First-principles data

* SnI4 (P-43m, no. 215): DFT-LDA (remark: without LO-TO splitting) highest zone-center phonon 194 cm-1